amorphous InGaZnO4 (a-InGaZnO4), O atom (neighbours Ga at 1.91 Å (which has 4 O), Ga at 1.98 Å (4 O), Zn at 2.15 Å (4 O), In at 2.20 Å (5 O); 3.62 Å from the defect) at an O vacancy holding one H (charge +1; as H on metal; the missing O was bonded to 1 In, 1 Ga and 2 Zn; nearest metals Ga at 1.9 Å, Zn at 2.3 Å, Zn at 2.4 Å, In at 2.5 Å and Zn at 3.2 Å) | HSE06 ΔSCF on r2SCAN geometries (remark: not checked against measurements; a learned potential made the glass; without the cell's charged background, about 0.2 eV higher per unit of positive charge) | ΔEB(O 1s) with respect to the pristine-film O average: 1.02 eV